First-principles data

[PBEsol] yttrium-doped wurtzite GaN (16.7% of cation sites), (0001) film, ε_xx = ε_yy = +2%, single SQS cell (Ga₄₀Y₈N₄₈), single ferroelectric domain (remark: not checked against measurements): elastic constant C11 = 253 GPa, elastic constant C12 = 107 GPa, elastic constant C13 = 100 GPa, elastic constant C33 = 240 GPa, elastic constant C44 = 79 GPa
[PBEsol] lanthanum-doped wurtzite Al₀.₆₇Sc₀.₃₃N (12.5% of cation sites), 0 GPa, Al₂₆Sc₁₆La₆N₄₈ quasirandom supercell, single configuration, one polar domain (remark: not checked against measurements): elastic constant C11 = 222 GPa, elastic constant C12 = 133 GPa, elastic constant C13 = 115 GPa, elastic constant C33 = 187 GPa, elastic constant C44 = 72 GPa